{"compound": "Eu₂ZnGe₂OS₆", "space_group": "P-42₁m", "method": "AM05", "Eu spin magnetic moment ms [μ_B]": 6.69}